Computed values

At the r2SCAN meta-GGA level, the (110) face of Sr₂BiRhO₆ [C2/m, #12] shows a surface energy of 0.9 J/m².
According to r2SCAN+rVV10, the (110) surface of In4Sb3As [P-43m] has a surface energy of 0.6 J/m².
At the r2SCAN meta-GGA level, the (101̄) face of LiCa₃Ni [P2₁/m, #11] (without spin polarization) shows a surface energy of 0.5 J/m².
According to r2SCAN meta-GGA, the (010) face of Ho₂Ni₂Cd₃ [Cmmm, #65] (without spin polarization) has a surface energy of 0.9 J/m².
According to r2SCAN+rVV10, the (100) face of Bi₄O₅Cl₂ [P2₁/c, #14] has a surface energy of 0.3 J/m².
At the r2SCAN meta-GGA level, the (221) surface of ScMg3Pt4 [Pmma] shows a surface energy of 1.4 J/m².
At the r2SCAN meta-GGA level, the (011) surface of Fe3Al2Si3 [P-1] (no spin) shows a surface energy of 2.1 J/m².
According to r2SCAN meta-GGA, the (011̄2) face of Sc₄Cr₂O₉ [P3̄c1, #165] has a surface energy of 1.4 J/m².
According to r2SCAN meta-GGA, the (21̄1̄2) face of SrTiTeO₆ [P312, #149] has a surface energy of 0.9 J/m².
According to r2SCAN+rVV10, the (111) face of dimorphite (As₄S₃) has a surface energy of 0.2 J/m².
At the r2SCAN meta-GGA level, the (100) face of ThIr₂Ge₂ [P4/nmm, #129] shows a surface energy of 1.4 J/m².
According to r2SCAN meta-GGA, the (210) face of TaNb₁₂In₃ [Fm3̄, #202] has a surface energy of 2.2 J/m².
According to r2SCAN meta-GGA, the (211) surface of CuInSnS4 [Imma] has a surface energy of 0.5 J/m².
According to r2SCAN meta-GGA, the (110) face of Heusler Co₂ZnGe has a surface energy of 1.5 J/m².
According to r2SCAN meta-GGA, the (100) face of Cu₄TeS₃ [Pmn2₁, #31] has a surface energy of 0.4 J/m².
According to r2SCAN meta-GGA, the (100) surface of K2SnBi [P21/m] has a surface energy of 0.3 J/m².
At the r2SCAN meta-GGA level, the (202̄1) face of langasite-type Ba₃Ga₃NbSi₂O₁₄ shows a surface energy of 1.1 J/m².
According to r2SCAN+rVV10, the (11-1) surface of KScH2As2O8 [C2/c] has a surface energy of 0.5 J/m².
At the r2SCAN+rVV10 level, the (203) face of KGaSb₄ [Pnma, #62] (remark: may be polar) shows a surface energy of 0.6 J/m².
At the r2SCAN meta-GGA level, the (103) face of Dy₂Tl [Pmmn, #59] shows a surface energy of 0.9 J/m².
According to r2SCAN+rVV10, the (001) face of Cu₂HgSnTeSe₃ [Cm, #8] has a surface energy of 0.4 J/m².
According to r2SCAN meta-GGA, the (112̄6) face of La₄Ti₃O₁₂ [R3̄, #148] has a surface energy of 1.1 J/m².
According to r2SCAN meta-GGA, the (001) face of CaPrSi₃ [Cmcm, #63] has a surface energy of 0.8 J/m².
At the r2SCAN meta-GGA level, the (321) face of Hf₂Pd [I4/mcm, #140] shows a surface energy of 1.9 J/m².
According to r2SCAN meta-GGA, the (041) face of Sr₃MgZn₃ [Cmcm, #63] has a surface energy of 0.6 J/m².
At the r2SCAN meta-GGA level, the (331) face of cubic Sr₂Si [Fm3̄m, #225] shows a surface energy of 0.6 J/m².
According to r2SCAN meta-GGA, the (101) face of YPd₂O₄ [I4₁/a, #88] has a surface energy of 1.6 J/m².
At the r2SCAN+rVV10 level, the (112̄2) face of Ba₃Ca₃Sb₂N₂ [P6₃/mmc, #194] shows a surface energy of 0.8 J/m².
At the r2SCAN+rVV10 level, the (011̄8) face of Ca₂N [R3̄m, #166] shows a surface energy of 0.9 J/m².
At the r2SCAN meta-GGA level, the (104) face of LaMn₂Si₂ [I4/mmm, #139] shows a surface energy of 1.3 J/m².
At the r2SCAN+rVV10 level, the (101̄) face of La₂Al₂Ge₃ [C2/m, #12] shows a surface energy of 0.9 J/m².
At the r2SCAN meta-GGA level, the (101) surface of LiSrBi [Pnma] shows a surface energy of 0.6 J/m².